Calculated properties

When C_{i} in monoclinic hafnium dioxide (total spin moment of 0 μB in the +4 charge state and 1 μB in the +3 charge state, with a metastable structure in the +4 charge state) is calculated with DD-r²SCAN (remark: one charge is never the lowest (negative U)), the ΔQ (+4/+3) is 3.18 amu^½ Å and the largest shift in atomic position between the relaxed +4 and +3 charge states is 0.39 Å.